germanium vacancy (V_Ge) in the vicinity of the Ge(001)-GeO2 interface, d = 8.4 Å into Ge from interface 2, 4 bonded Ge neighbours
functional: TASK
remark: one site in one model; shallow levels aren't counted
ground-state charge state in the p-type limit (E_F at the Ge VBM): -1 e
thermodynamically stable charge state for E_F at the Ge CBM: -3 e